First-principles data

When Y2MnSe2S2 in Imma is calculated with GGA-PBEsol, the net magnetic moment μ is 0.71 μB per atom.